When CsOH·4H2O (space group Amm2, orthorhombic) is calculated with r2SCAN+rVV10, the formation energy from the elements is -1.16 eV atom⁻¹. We ran r2SCAN+rVV10 on Nb2VS4 (space group Pc) and found that its formation energy from the elements is -1.34 eV atom⁻¹.